Simulation summary

When a neutral v_{Hf} center in ordered Hf0.5Zr0.25Ti0.25O2 [P-42m, #111] (24-atom cell, from the pure elements) is calculated with MACE-MPA-0 (machine-learned potential), the energy of formation is 15.99 eV.

We ran PBEsol on a neutral H_{i} center in Pt5GaAs [P4/mmm, #123] (28-atom cell, from the pure elements) and found that its energy of formation is 1.78 eV.

We ran HSE06 on a neutral v_{Cu} center in Hf4CuGa [P4/mcc, #124] (24-atom cell, from the pure elements) (remark: doubtful: it includes the strain energy of another functional's geometry) and found that its energy of formation is 1.01 eV.

We ran HSE06 on a neutral v_{F} center (2-fold site) in Ag2AuGaF6 [C2/m, #12] (30-atom cell, from the pure elements) (remark: doubtful: it includes the strain energy of another functional's geometry) and found that its energy of formation is 4.01 eV.

We ran r2SCAN+D3(BJ) on a neutral v_{La} center (site 1 of 2) in La8Sb5Te [I-4, #82] (28-atom cell, from the pure elements) and found that its energy of formation is 1.74 eV.

We ran r2SCAN on a neutral v_{Si} center (site 2 of 6) in ordered Sn0.25Si0.75 [P1, #1] (32-atom cell, Sn-rich) and found that its energy of formation is 2.12 eV.

We ran HSE06 on a neutral Sb interstitial in La2Pd4BiSb3 [P-4m2] (30-atom cell, from the pure elements) (remark: doubtful: it includes the strain energy of another functional's geometry) and found that its energy of formation is 1.89 eV.

When a neutral v_{Au} center (site 1 of 5) in TiAu9 [C2/m, #12] (30-atom cell, Au-rich) is calculated with r2SCAN, the energy of formation is 0.40 eV.